Relaxed structures from a DFT study of these cases, among others:
- the reaction 1/2 N2(g) → N(surface) on initially bare NiSi(010), in the setting Pnma, whose b is the shortest axis, after adsorbing 0.9 N per nm²
- the reaction N(g) → N(surface) on initially bare NiSi(010), in the setting Pnma, whose b is the shortest axis, after adsorbing 0.9 N per nm²
- the reaction NH3(g) → N(surface) + 3/2 H2(g) on initially bare NiSi(010), in the setting Pnma, whose b is the shortest axis, after adsorbing 0.9 N per nm²
- the removal of one surface atom as Ni(g) on initially bare NiSi(010), in the setting Pnma, whose b is the shortest axis, after adsorbing 0.9 N per nm²
- the removal of one surface atom as Ni(g) on bare NiSi(010), in the setting Pnma, whose b is the shortest axis
- the reaction 1/2 N2(g) → N(surface) on initially bare NiSi(010), in the setting Pnma, whose b is the shortest axis, after adsorbing 3.5 N per nm²
- the reaction N(g) → N(surface) on initially bare NiSi(010), in the setting Pnma, whose b is the shortest axis, after adsorbing 3.5 N per nm²
- the reaction NH3(g) → N(surface) + 3/2 H2(g) on initially bare NiSi(010), in the setting Pnma, whose b is the shortest axis, after adsorbing 3.5 N per nm²

They can include metastable forms and reference structures, such as a clean host or a free molecule. Learned potentials proposed many of the starting structures, and made any amorphous part.

The surface at one coverage (NNi40Si40), relaxed in r2SCAN+rVV10 with the first 32 atoms held:
81
Lattice="10.1792 0 0 0 11.0949 0 0 0 26" pbc="T T F"
Si 4.181 0.468 2
Si 9.271 0.468 2
Si 1.636 2.305 2
Si 6.726 2.305 2
Ni 5.048 3.819 2
Ni 10.138 3.819 2
Ni 2.503 4.502 2
Ni 7.593 4.502 2
Si 4.181 6.016 2
Si 9.271 6.016 2
Si 1.636 7.853 2
Si 6.726 7.853 2
Ni 5.048 9.367 2
Ni 10.138 9.367 2
Ni 2.503 10.049 2
Ni 7.593 10.049 2
Ni 2.586 1.045 3.674
Ni 7.676 1.045 3.674
Ni 0.041 1.728 3.674
Ni 5.131 1.728 3.674
Si 3.453 3.242 3.674
Si 8.543 3.242 3.674
Si 0.908 5.079 3.674
Si 5.998 5.079 3.674
Ni 2.586 6.593 3.674
Ni 7.676 6.593 3.674
Ni 0.041 7.276 3.674
Ni 5.131 7.276 3.674
Si 3.453 8.79 3.674
Si 8.543 8.79 3.674
Si 0.908 10.626 3.674
Si 5.998 10.626 3.674
Si 4.156 0.47 5.336
Ni 5.064 3.768 5.308
Ni 2.481 4.481 5.337
Si 4.177 5.944 5.268
Si 9.294 5.947 5.297
Si 1.608 7.896 5.303
Si 6.721 7.914 5.264
Ni 5.034 9.39 5.314
Ni 7.587 10.067 5.324
Si 9.252 0.525 5.39
Si 1.599 2.272 5.409
Si 6.744 2.268 5.383
Ni 10.094 3.787 5.434
Ni 7.587 4.461 5.363
Ni 10.125 9.415 5.357
Ni 2.472 10.084 5.351
Ni 7.695 6.616 6.82
Ni 5.144 7.244 6.836
Si 3.576 3.248 6.938
Si 5.965 5.108 6.916
Ni 2.601 6.607 6.896
Ni 0.058 7.237 6.889
Si 8.518 8.74 6.944
Si 3.471 8.763 6.914
Ni 7.658 1.009 7.043
Ni 5.15 1.611 6.966
Si 0.967 5.078 7.033
Ni 2.58 1.067 7.113
Si 5.988 10.556 7.085
Si 0.898 10.659 7.084
Ni 10.132 1.734 7.182
Si 8.244 3.241 7.267
Ni 9.983 3.914 8.47
Ni 2.763 4.632 8.5
Ni 10.1 9.26 8.537
Ni 2.473 9.912 8.517
Si 9.15 0.18 8.56
Si 1.578 2.603 8.629
Ni 4.979 9.08 8.577
Ni 7.487 9.798 8.564
Si 4.265 0.221 8.703
Ni 7.33 5.017 8.684
Si 9.345 6.039 8.684
Si 6.763 7.58 8.68
Si 4.053 6.631 8.794
Si 1.797 7.77 8.769
Ni 3.769 2.393 8.999
Si 5.088 4.245 9.082
N 0.142 7.405 9.143

The surface at one coverage (N4Ni40Si40), relaxed in r2SCAN+rVV10 with the first 32 atoms held:
84
Lattice="10.1792 0 0 0 11.0949 0 0 0 26" pbc="T T F"
Si 4.181 0.468 2
Si 9.271 0.468 2
Si 1.636 2.305 2
Si 6.726 2.305 2
Ni 5.048 3.819 2
Ni 10.138 3.819 2
Ni 2.503 4.502 2
Ni 7.593 4.502 2
Si 4.181 6.016 2
Si 9.271 6.016 2
Si 1.636 7.853 2
Si 6.726 7.853 2
Ni 5.048 9.367 2
Ni 10.138 9.367 2
Ni 2.503 10.049 2
Ni 7.593 10.049 2
Ni 2.586 1.045 3.674
Ni 7.676 1.045 3.674
Ni 0.041 1.728 3.674
Ni 5.131 1.728 3.674
Si 3.453 3.242 3.674
Si 8.543 3.242 3.674
Si 0.908 5.079 3.674
Si 5.998 5.079 3.674
Ni 2.586 6.593 3.674
Ni 7.676 6.593 3.674
Ni 0.041 7.276 3.674
Ni 5.131 7.276 3.674
Si 3.453 8.79 3.674
Si 8.543 8.79 3.674
Si 0.908 10.626 3.674
Si 5.998 10.626 3.674
Ni 2.502 4.496 5.315
Ni 7.591 4.496 5.315
Si 4.176 6.02 5.339
Si 9.266 6.02 5.339
Si 1.631 7.849 5.339
Si 6.721 7.849 5.339
Ni 5.046 9.373 5.315
Ni 10.136 9.373 5.315
Si 4.16 0.477 5.351
Si 9.249 0.477 5.351
Si 1.615 2.296 5.351
Si 6.705 2.296 5.351
Ni 5.026 3.809 5.362
Ni 10.116 3.809 5.362
Ni 2.481 10.06 5.362
Ni 7.571 10.06 5.362
Si 0.931 5.117 6.934
Si 6.02 5.117 6.934
Si 3.475 8.752 6.934
Si 8.565 8.752 6.934
Si 3.385 3.248 7.034
Si 8.475 3.248 7.034
Ni 2.636 6.617 6.972
Ni 7.726 6.617 6.972
Ni 0.091 7.252 6.972
Ni 5.181 7.252 6.972
Si 0.841 10.62 7.034
Si 5.93 10.62 7.034
Ni 2.527 1.047 7.064
Ni 7.617 1.047 7.064
Ni 5.072 1.727 7.064
Ni 10.162 1.727 7.064
Ni 4.968 3.95 8.472
Ni 10.058 3.95 8.472
Ni 2.424 9.918 8.473
Ni 7.513 9.918 8.473
Si 4.119 0.293 8.597
Si 9.209 0.293 8.597
Si 1.574 2.48 8.597
Si 6.664 2.481 8.597
Ni 2.428 4.534 8.583
Ni 7.518 4.534 8.583
Ni 4.973 9.335 8.583
Ni 10.063 9.334 8.583
Si 4.418 6.062 8.943
Si 9.508 6.062 8.943
Si 1.874 7.807 8.943
Si 6.963 7.807 8.943
N 2.767 6.363 9.189
N 7.856 6.363 9.189
N 0.222 7.505 9.19
N 5.312 7.505 9.19

The surface at one coverage (N8Ni40Si40), relaxed in r2SCAN+rVV10 with the first 32 atoms held:
88
Lattice="10.1792 0 0 0 11.0949 0 0 0 26" pbc="T T F"
Si 4.181 0.468 2
Si 9.271 0.468 2
Si 1.636 2.305 2
Si 6.726 2.305 2
Ni 5.048 3.819 2
Ni 10.138 3.819 2
Ni 2.503 4.502 2
Ni 7.593 4.502 2
Si 4.181 6.016 2
Si 9.271 6.016 2
Si 1.636 7.853 2
Si 6.726 7.853 2
Ni 5.048 9.367 2
Ni 10.138 9.367 2
Ni 2.503 10.049 2
Ni 7.593 10.049 2
Ni 2.586 1.045 3.674
Ni 7.676 1.045 3.674
Ni 0.041 1.728 3.674
Ni 5.131 1.728 3.674
Si 3.453 3.242 3.674
Si 8.543 3.242 3.674
Si 0.908 5.079 3.674
Si 5.998 5.079 3.674
Ni 2.586 6.593 3.674
Ni 7.676 6.593 3.674
Ni 0.041 7.276 3.674
Ni 5.131 7.276 3.674
Si 3.453 8.79 3.674
Si 8.543 8.79 3.674
Si 0.908 10.626 3.674
Si 5.998 10.626 3.674
Si 4.171 0.473 5.35
Si 9.26 0.473 5.35
Si 1.626 2.301 5.35
Si 6.715 2.301 5.35
Ni 5.033 3.82 5.335
Ni 10.122 3.82 5.335
Ni 2.488 4.501 5.335
Ni 7.578 4.501 5.335
Si 4.171 6.02 5.35
Si 9.26 6.02 5.35
Si 1.626 7.849 5.35
Si 6.715 7.849 5.35
Ni 5.033 9.368 5.335
Ni 10.122 9.368 5.335
Ni 2.488 10.048 5.335
Ni 7.578 10.048 5.335
Ni 2.599 1.058 6.981
Ni 7.688 1.058 6.981
Ni 0.054 1.715 6.981
Ni 5.143 1.715 6.981
Si 3.416 3.26 7.007
Si 8.505 3.26 7.007
Si 0.871 5.061 7.007
Si 5.961 5.061 7.007
Ni 2.599 6.606 6.981
Ni 7.688 6.606 6.981
Ni 0.054 7.263 6.981
Ni 5.143 7.263 6.981
Si 3.416 8.807 7.007
Si 8.505 8.807 7.007
Si 0.871 10.609 7.007
Si 5.961 10.609 7.007
Ni 4.963 3.901 8.642
Ni 10.053 3.901 8.642
Ni 2.419 4.421 8.642
Ni 7.508 4.421 8.642
Ni 4.963 9.448 8.642
Ni 10.053 9.448 8.642
Ni 2.419 9.968 8.642
Ni 7.508 9.969 8.642
Si 4.412 0.515 8.908
Si 9.502 0.515 8.908
Si 1.868 2.259 8.908
Si 6.957 2.259 8.908
Si 4.412 6.063 8.908
Si 9.502 6.063 8.908
Si 1.868 7.806 8.908
Si 6.957 7.806 8.908
N 2.744 0.78 9.151
N 7.834 0.78 9.151
N 0.199 1.994 9.15
N 5.289 1.994 9.15
N 2.744 6.327 9.151
N 7.834 6.327 9.151
N 0.2 7.542 9.15
N 5.289 7.542 9.15

The surface at one coverage (N12Ni40Si40), relaxed in r2SCAN+rVV10 with the first 32 atoms held:
92
Lattice="10.1792 0 0 0 11.0949 0 0 0 26" pbc="T T F"
Si 4.181 0.468 2
Si 9.271 0.468 2
Si 1.636 2.305 2
Si 6.726 2.305 2
Ni 5.048 3.819 2
Ni 10.138 3.819 2
Ni 2.503 4.502 2
Ni 7.593 4.502 2
Si 4.181 6.016 2
Si 9.271 6.016 2
Si 1.636 7.853 2
Si 6.726 7.853 2
Ni 5.048 9.367 2
Ni 10.138 9.367 2
Ni 2.503 10.049 2
Ni 7.593 10.049 2
Ni 2.586 1.045 3.674
Ni 7.676 1.045 3.674
Ni 0.041 1.728 3.674
Ni 5.131 1.728 3.674
Si 3.453 3.242 3.674
Si 8.543 3.242 3.674
Si 0.908 5.079 3.674
Si 5.998 5.079 3.674
Ni 2.586 6.593 3.674
Ni 7.676 6.593 3.674
Ni 0.041 7.276 3.674
Ni 5.131 7.276 3.674
Si 3.453 8.79 3.674
Si 8.543 8.79 3.674
Si 0.908 10.626 3.674
Si 5.998 10.626 3.674
Ni 10.16 3.746 5.193
Ni 4.977 3.88 5.209
Ni 7.676 4.534 5.207
Ni 4.846 9.525 5.223
Si 1.659 2.224 5.296
Ni 2.432 4.438 5.311
Ni 0.028 9.319 5.302
Ni 2.424 10.055 5.295
Si 3.902 0.743 5.409
Si 3.986 6.053 5.403
Si 1.693 7.757 5.438
Si 9.554 0.411 5.467
Si 6.673 2.457 5.478
Si 9.532 5.838 5.528
Ni 7.802 10.075 5.526
Si 6.428 8.167 5.583
Ni 8.48 7.685 5.887
Ni 5.969 0.397 6.042
Ni 6.131 6.066 5.989
Ni 8.014 1.132 6.896
Ni 0.175 1.956 6.939
Si 8.571 3.368 6.874
Ni 4.714 2.27 7.008
Ni 4.588 7.737 6.97
Ni 0.277 7.173 7.11
Ni 2.488 1.078 7.166
Ni 2.485 6.235 7.154
Si 3.977 10.194 7.196
Si 2.505 3.418 7.306
Ni 0.412 4.554 7.422
Ni 4.413 4.785 7.426
Ni 2.318 8.718 7.373
Si 8.284 10.31 8.169
Si 8.303 7.398 8.259
Si 5.941 0.701 8.383
Si 5.894 3.584 8.496
Si 5.689 6.168 8.5
Si 5.704 8.816 8.644
Si 0.783 0.541 8.659
N 7.42 8.887 8.714
N 7.359 6.09 8.818
N 9.897 10.247 8.816
N 4.976 10.383 8.767
Ni 8.004 4.229 8.915
Si 0.645 8.837 8.864
Si 8.543 2.067 9.027
N 7.557 0.613 9.065
Si 3.409 1.957 9.194
N 5.192 2.076 9.161
Si 0.659 6.046 9.158
Si 3.148 7.449 9.171
Ni 2.817 10.807 9.159
N 9.824 7.474 9.253
Ni 2.795 4.171 9.377
Si 0.817 3.34 9.542
N 9.884 4.647 9.503
N 4.898 7.492 9.481
N 2.245 8.931 9.515
N 10.173 1.821 9.658
N 2.271 6.083 9.75

The surface at one coverage (N12Ni40Si40), relaxed in r2SCAN+rVV10 with the first 32 atoms held:
92
Lattice="10.1792 0 0 0 11.0949 0 0 0 26" pbc="T T F"
Si 4.181 0.468 2
Si 9.271 0.468 2
Si 1.636 2.305 2
Si 6.726 2.305 2
Ni 5.048 3.819 2
Ni 10.138 3.819 2
Ni 2.503 4.502 2
Ni 7.593 4.502 2
Si 4.181 6.016 2
Si 9.271 6.016 2
Si 1.636 7.853 2
Si 6.726 7.853 2
Ni 5.048 9.367 2
Ni 10.138 9.367 2
Ni 2.503 10.049 2
Ni 7.593 10.049 2
Ni 2.586 1.045 3.674
Ni 7.676 1.045 3.674
Ni 0.041 1.728 3.674
Ni 5.131 1.728 3.674
Si 3.453 3.242 3.674
Si 8.543 3.242 3.674
Si 0.908 5.079 3.674
Si 5.998 5.079 3.674
Ni 2.586 6.593 3.674
Ni 7.676 6.593 3.674
Ni 0.041 7.276 3.674
Ni 5.131 7.276 3.674
Si 3.453 8.79 3.674
Si 8.543 8.79 3.674
Si 0.908 10.626 3.674
Si 5.998 10.626 3.674
Ni 3.919 10.502 5.018
Ni 10.069 3.826 5.112
Ni 2.509 4.62 5.147
Ni 4.995 3.72 5.223
Si 6.822 2.444 5.402
Si 1.613 2.46 5.398
Ni 7.556 4.618 5.372
Si 4.327 5.916 5.445
Ni 7.664 9.843 5.368
Si 1.55 7.657 5.512
Si 9.196 0.363 5.607
Ni 10.102 9.166 5.643
Si 4.142 1.527 5.687
Ni 1.287 0.255 5.755
Si 8.407 7.552 5.758
Ni 3.73 8.031 5.779
Ni 6.184 7.182 5.914
Si 5.606 9.361 6.008
Ni 10.169 6.125 6.073
Ni 7.389 0.818 6.888
Ni 9.924 2.062 6.979
Si 2.877 10.398 6.996
Ni 1.296 3.995 7.115
Si 3.525 4.03 7.145
Si 9.244 4.356 7.154
Ni 5.649 4.952 7.173
Ni 2.438 6.207 7.177
Ni 4.998 0.008 7.293
Ni 2.57 1.709 7.4
Ni 7.846 6.121 7.364
Ni 5.153 2.457 7.455
Ni 7.489 3.183 7.537
Si 0.592 9.205 7.96
Si 3.369 7.889 8.114
Si 0.566 6.253 8.398
N 2.366 9.344 8.373
Si 8.394 10.832 8.591
Si 5.816 6.489 8.725
Si 5.846 9.436 8.671
N 10.097 10.583 8.82
Si 0.995 0.847 8.891
Si 8.39 7.803 8.863
N 10.096 7.841 8.88
N 4.943 7.999 8.931
N 7.574 9.299 8.958
Si 6.201 1.076 9.112
Ni 4.039 5.054 9.111
Ni 3.151 0.16 9.201
Si 6.058 3.995 9.29
Si 8.69 2.448 9.366
Si 1.141 3.72 9.351
Ni 8.244 4.615 9.443
N 7.451 6.505 9.406
N 5.144 10.819 9.402
Si 3.572 2.31 9.516
N 0.073 5.065 9.568
N 0.224 2.213 9.673
N 5.316 2.447 9.72
N 7.829 0.966 9.766
N 2.748 3.711 9.99

The surface at one coverage (N16Ni40Si40, net moment 1 μB), relaxed in r2SCAN+rVV10 with the first 32 atoms held:
96
Lattice="10.1792 0 0 0 11.0949 0 0 0 26" pbc="T T F"
Si 4.181 0.468 2
Si 9.271 0.468 2
Si 1.636 2.305 2
Si 6.726 2.305 2
Ni 5.048 3.819 2
Ni 10.138 3.819 2
Ni 2.503 4.502 2
Ni 7.593 4.502 2
Si 4.181 6.016 2
Si 9.271 6.016 2
Si 1.636 7.853 2
Si 6.726 7.853 2
Ni 5.048 9.367 2
Ni 10.138 9.367 2
Ni 2.503 10.049 2
Ni 7.593 10.049 2
Ni 2.586 1.045 3.674
Ni 7.676 1.045 3.674
Ni 0.041 1.728 3.674
Ni 5.131 1.728 3.674
Si 3.453 3.242 3.674
Si 8.543 3.242 3.674
Si 0.908 5.079 3.674
Si 5.998 5.079 3.674
Ni 2.586 6.593 3.674
Ni 7.676 6.593 3.674
Ni 0.041 7.276 3.674
Ni 5.131 7.276 3.674
Si 3.453 8.79 3.674
Si 8.543 8.79 3.674
Si 0.908 10.626 3.674
Si 5.998 10.626 3.674
Si 9.251 0.376 5.233
Si 1.647 2.374 5.232
Ni 5.045 3.797 5.247
Ni 5.003 9.329 5.21
Ni 7.534 9.974 5.248
Ni 10.083 3.793 5.287
Ni 2.509 4.539 5.296
Si 4.239 6.072 5.342
Si 4.279 0.421 5.389
Si 6.705 2.324 5.355
Ni 7.584 4.457 5.413
Si 9.254 6.02 5.371
Si 1.622 7.836 5.431
Si 6.71 7.79 5.388
Ni 10.072 9.343 5.351
Ni 2.42 10.112 5.473
Ni 7.568 0.865 6.815
Ni 0.131 1.47 6.826
Ni 2.708 1.219 6.891
Ni 5.145 1.712 6.989
Si 8.556 2.979 6.987
Si 3.674 3.438 7.046
Ni 2.675 6.538 6.978
Ni 10.166 7.372 7.014
Ni 5.197 7.513 7.026
Si 3.451 8.835 7.047
Si 8.489 8.813 7.033
N 1.315 11.009 6.956
Ni 7.656 6.595 7.092
Ni 5.104 5.194 7.239
Ni 1.506 3.396 7.295
Ni 9.922 5.01 7.329
Ni 5.282 10.315 7.314
N 7.571 10.168 7.594
Si 6.727 4.69 8.594
N 2.565 9.107 8.601
Si 1.619 10.553 8.623
N 7.792 3.32 8.671
Si 1.488 7.744 8.691
Ni 9.852 3.174 8.841
Si 6.976 1.824 8.882
Si 4.434 0.716 8.991
Si 1.708 4.788 9.089
Si 4.224 6.136 9.104
Si 9.238 6.401 9.06
Ni 4.687 8.716 9.136
Ni 4.584 3.917 9.224
N 2.473 6.357 9.155
N 2.716 0.735 9.275
N 7.539 6.061 9.334
Ni 9.632 8.501 9.299
Si 7.141 10.209 9.286
N 5.402 10.439 9.326
N 5.351 2.104 9.37
N 0.027 5.036 9.366
Si 1.828 2.242 9.501
N 0.181 10.321 9.509
Si 6.642 7.521 9.624
N 7.861 0.636 9.847
Si 9.567 0.654 9.803
N 2.714 3.643 9.915
N 7.715 8.77 9.988
N 0.323 1.948 10.239
N 5.07 7.169 10.167

The surface at one coverage (N16Ni40Si40, net moment 1.1 μB), relaxed in r2SCAN+rVV10 with the first 32 atoms held:
96
Lattice="10.1792 0 0 0 11.0949 0 0 0 26" pbc="T T F"
Si 4.181 0.468 2
Si 9.271 0.468 2
Si 1.636 2.305 2
Si 6.726 2.305 2
Ni 5.048 3.819 2
Ni 10.138 3.819 2
Ni 2.503 4.502 2
Ni 7.593 4.502 2
Si 4.181 6.016 2
Si 9.271 6.016 2
Si 1.636 7.853 2
Si 6.726 7.853 2
Ni 5.048 9.367 2
Ni 10.138 9.367 2
Ni 2.503 10.049 2
Ni 7.593 10.049 2
Ni 2.586 1.045 3.674
Ni 7.676 1.045 3.674
Ni 0.041 1.728 3.674
Ni 5.131 1.728 3.674
Si 3.453 3.242 3.674
Si 8.543 3.242 3.674
Si 0.908 5.079 3.674
Si 5.998 5.079 3.674
Ni 2.586 6.593 3.674
Ni 7.676 6.593 3.674
Ni 0.041 7.276 3.674
Ni 5.131 7.276 3.674
Si 3.453 8.79 3.674
Si 8.543 8.79 3.674
Si 0.908 10.626 3.674
Si 5.998 10.626 3.674
Si 9.251 0.375 5.233
Si 1.647 2.374 5.232
Ni 5.045 3.797 5.247
Ni 5.003 9.328 5.21
Ni 7.533 9.973 5.248
Ni 10.083 3.793 5.287
Ni 2.509 4.539 5.296
Si 4.24 6.072 5.342
Si 4.279 0.421 5.389
Si 6.705 2.325 5.354
Ni 7.584 4.458 5.413
Si 9.254 6.02 5.371
Si 1.622 7.836 5.431
Si 6.71 7.789 5.388
Ni 10.072 9.343 5.351
Ni 2.42 10.112 5.473
Ni 7.568 0.866 6.814
Ni 0.131 1.47 6.825
Ni 2.708 1.219 6.891
Ni 5.145 1.712 6.988
Si 8.556 2.979 6.987
Si 3.674 3.439 7.045
Ni 2.676 6.538 6.978
Ni 10.166 7.371 7.013
Ni 5.199 7.515 7.03
Si 3.451 8.834 7.047
Si 8.489 8.813 7.033
N 1.315 11.009 6.956
Ni 7.654 6.596 7.094
Ni 5.105 5.194 7.239
Ni 1.506 3.396 7.294
Ni 9.922 5.01 7.329
Ni 5.282 10.316 7.313
N 7.57 10.169 7.592
Si 6.727 4.689 8.595
N 2.564 9.107 8.601
Si 1.619 10.553 8.623
N 7.792 3.319 8.671
Si 1.487 7.743 8.69
Ni 9.852 3.173 8.841
Si 6.976 1.824 8.882
Si 4.433 0.717 8.99
Si 1.708 4.788 9.088
Si 4.224 6.135 9.103
Si 9.239 6.401 9.061
Ni 4.685 8.718 9.137
Ni 4.584 3.918 9.223
N 2.473 6.357 9.155
N 2.715 0.735 9.274
N 7.54 6.06 9.334
Ni 9.632 8.501 9.298
Si 7.141 10.21 9.284
N 5.402 10.439 9.326
N 5.351 2.104 9.37
N 0.028 5.035 9.366
Si 1.828 2.242 9.501
N 0.181 10.321 9.508
Si 6.641 7.521 9.616
N 7.861 0.636 9.846
Si 9.567 0.654 9.802
N 2.714 3.643 9.915
N 7.714 8.77 9.984
N 0.323 1.947 10.24
N 5.071 7.169 10.164

The surface at one coverage (N16Ni40Si40, net moment 2.3 μB), relaxed in r2SCAN+rVV10 with the first 32 atoms held:
96
Lattice="10.1792 0 0 0 11.0949 0 0 0 26" pbc="T T F"
Si 4.181 0.468 2
Si 9.271 0.468 2
Si 1.636 2.305 2
Si 6.726 2.305 2
Ni 5.048 3.819 2
Ni 10.138 3.819 2
Ni 2.503 4.502 2
Ni 7.593 4.502 2
Si 4.181 6.016 2
Si 9.271 6.016 2
Si 1.636 7.853 2
Si 6.726 7.853 2
Ni 5.048 9.367 2
Ni 10.138 9.367 2
Ni 2.503 10.049 2
Ni 7.593 10.049 2
Ni 2.586 1.045 3.674
Ni 7.676 1.045 3.674
Ni 0.041 1.728 3.674
Ni 5.131 1.728 3.674
Si 3.453 3.242 3.674
Si 8.543 3.242 3.674
Si 0.908 5.079 3.674
Si 5.998 5.079 3.674
Ni 2.586 6.593 3.674
Ni 7.676 6.593 3.674
Ni 0.041 7.276 3.674
Ni 5.131 7.276 3.674
Si 3.453 8.79 3.674
Si 8.543 8.79 3.674
Si 0.908 10.626 3.674
Si 5.998 10.626 3.674
Ni 5.037 3.764 5.186
Ni 7.574 4.474 5.193
Si 1.562 8.149 5.176
Ni 10.03 9.478 5.199
Ni 10.13 3.859 5.279
Ni 2.603 4.447 5.349
Ni 2.518 10.132 5.293
Si 9.378 0.538 5.447
Si 3.878 0.978 5.413
Si 1.654 2.342 5.404
Si 6.663 2.306 5.404
Ni 7.7 10.09 5.513
Si 9.056 6.085 5.604
Si 7.158 7.918 5.645
Ni 1.017 6.127 5.722
Ni 5.804 6.077 5.731
Si 3.593 6.619 5.7
Ni 5.008 8.601 5.941
Ni 5.795 0.161 6.017
N 8.279 7.115 6.769
Ni 7.8 1.211 6.972
Ni 0.121 1.922 6.958
Si 8.567 3.378 6.953
Ni 2.428 0.911 7.098
Si 4.282 4.577 7.142
Si 3.987 10.232 7.087
Ni 4.686 2.126 7.152
Ni 2.541 8.324 7.187
Ni 6.413 3.822 7.305
Ni 2.405 3.268 7.518
Ni 0.268 4.505 7.566
Ni 2.372 5.812 7.59
Ni 4.577 6.828 7.711
Si 8.184 10.063 7.877
Si 0.695 0.288 8.449
N 9.862 9.963 8.389
Si 5.833 0.52 8.457
Si 8.232 7.22 8.503
Si 0.675 8.579 8.523
Si 5.651 8.639 8.493
N 7.363 8.73 8.666
N 4.884 10.183 8.739
N 7.523 0.319 8.882
Ni 8.214 4.235 8.999
Ni 2.745 10.573 9.005
Si 3.3 1.607 9.113
N 9.875 7.302 9.112
Si 8.385 1.762 9.303
Si 0.768 3.006 9.293
Si 0.702 5.91 9.334
N 7.418 6.031 9.344
N 2.179 8.805 9.34
N 5.026 1.769 9.386
Si 3.104 7.36 9.389
N 10.075 1.511 9.526
Ni 3.302 4.599 9.494
Si 5.98 3.254 9.561
N 10.072 4.439 9.633
Si 5.781 5.934 9.556
N 4.885 7.474 9.668
N 2.399 2.896 9.773
N 2.205 6.129 10.131
N 7.48 2.804 10.216
N 5.123 4.56 10.253
